At the one-shot HSE06 on r²SCAN+rVV10 orbitals and geometries level, an unsupported (112) nanosheet comprising 8 cationic layers of t-Hf₀.₅Zr₀.₅O₂ (P42/nmc) (indexed with a = 3.6 Å, b = 3.6 Å, c = 5.2 Å, Hf and Zr on alternating planes, each surface with 1 × (2 F in place of one O) per 37 Å²) (remark: not checked against measurements; the film left that phase as it relaxed, and what it became depends on the search; rough, as the bare film leaves this phase) shows a reaction energy relative to the bare film per O replaced by 2 F, consuming HF and releasing H₂O (negative if favorable) of -3.068 eV.
At the HSE06 on r²SCAN+rVV10 geometries level, a free-standing (001) film of 6 cation layers cut from polar orthorhombic (Pca21) HfO2 (polar axis c, with 1 × (3 O replaced by 2 N) on each face per 26 Å² cell, faces named by its polarization as cut) (remark: not checked against measurements; the film left that phase as it relaxed, and what it became depends on the search; rough, as the bare film leaves this phase) shows an E_sub per 2 N replacing 3 O (bare film reference, NH₃ source, H₂O by-product, negative if favorable) of 5.260 eV.
According to r²SCAN+rVV10, a free-standing (110) film of 8 cation layers cut from cubic (Fm-3m) ZrO2 (with 2 H2O taken up on each face per 36 Å² cell) (remark: this method missed its lab check; the film left that phase as it relaxed, and what it became depends on the search; rough, as the bare film leaves this phase) has an adsorption energy per H₂O relative to the bare film (negative if favorable) of -1.856 eV.